Simulation summary

Crystal & Symmetry & System & Method & Remark & Result \\
\hline
MnVInB2 & C2/m, monoclinic & - & DFT (LDA) & - & mean density of states in a window of roughly ±0.4 eV centred on E_F 0.702 states/eV per atom; highest spin magnetic moment among all atomic sites 0.001 μB \\
manganese selenide & Fm-3m, cubic & (001) surface, 7.7 Å thick & DFT (LDA) & - & spin polarisation in the vicinity of the Fermi level 4.48 %; highest spin magnetic moment among all atomic sites 3.808 μB \\
PbSnBr6 & R3, rhombohedral & two-dimensional structure, 2-layer stack & DFT (LDA) & doubtful & conduction band minimum below the vacuum level 5.43 eV \\
ZnSiSb2 & R3m, rhombohedral & (11-20) surface, 6.4 Å thick & DFT (PBEsol) & - & WF 4.92 eV \\
hexagonal MnFeP & P-62m, hexagonal & - & revTPSS & doubtful: it includes the strain energy of another functional's geometry & formation energy -0.62 eV atom⁻¹ \\
Ti4O5 & I4/m, tetragonal & oxygen-site nitrogen (NO) (5-fold site), 1/20 substitution & DFT (PBE) & - & substitutional energy 1.49 eV \\
SnGeSTe & R3m, rhombohedral & tellurium-site selenium (SeTe), 1/7 substitution & DFT (PBEsol) & - & substitutional energy -0.27 eV \\
CdZnO2 & R3m & (11-20) surface, 6.9 Å film & DFT (PBEsol) & - & conduction band minimum below the vacuum level 4.92 eV \\